First-principles data

Q: What does PBEsol give for V3S5 (P1)?
A: The N(E) within ~0.4 eV of E<sub>F</sub> is 0.427 states/eV per atom, the spin polarization near E<sub>F</sub> is 23.62 % and the largest on-site spin moment is 0.522 μB.